Simulation summary

Calculations on the band of the O-H stretch of weakly hydrogen-bonded OH bonded to Si (the higher in wavenumber of 2 such; 2 modes per cell) at the reacting site before the step O-H* + Hf(OEt)4 → O-Hf(OEt)3* + EtOH on OH-terminated α-cristobalite SiO₂(101) with 4.9 single Si-OH groups per nm² (1.6 nm² cell) with rev-vdW-DF2 (remark: such values missed their lab check in r2SCAN+rVV10) yield a harmonic wavenumber (intensity-weighted mean) of 3622 cm-1.